| Crystal | Space group | System | Functional | Remark | Result |
|---|---|---|---|---|---|
| AlB2N2P | Imm2, No. 44 | (001) in-plane biaxial strain of -2.4% | PBE+D3(BJ) | - | density of states within about 0.2 eV of the Fermi level 0.097 states/eV per atom |
| HfP | P63/mmc | - | rSCAN | - | density of states within about 0.2 eV of the Fermi level 0.489 states/eV per atom; mean Fermi velocity 4.737 10⁵ m/s |
| YTaB4 | Pmmm | - | DFT-PBE | - | density of states within about 0.2 eV of the Fermi level 0.118 states/eV per atom |
| La2BiAlO6 | P4/mmm | - | DFT-r2SCAN | doubtful | density of states within about 0.2 eV of the Fermi level 0.271 states/eV per atom |
| ordered Hf0.75Zr0.25N | Cmmm, No. 65 | at 3 GPa | PW91 | - | density of states within about 0.2 eV of the Fermi level 0.324 states/eV per atom |
| ordered Sn2.5Ge0.5C2 | P3m1, No. 156 | - | optB88-vdW | doubtful | density of states within about 0.2 eV of the Fermi level 0.247 states/eV per atom |
| WSnS4 | Cmmm, No. 65 | - | DFT-PBE | - | density of states within about 0.2 eV of the Fermi level 0.447 states/eV per atom |
| SrMn2BiO6 | I4mm, No. 107 | AFM stacking of FM (101) layers | DFT-PBEsol | - | density of states within about 0.2 eV of the Fermi level 0.244 states/eV per atom; spin polarisation near the Fermi level 73.02 %; largest spin moment on one atom 3.283 μB; energy relative to the ferromagnetic start 157.0 meV per Mn atom |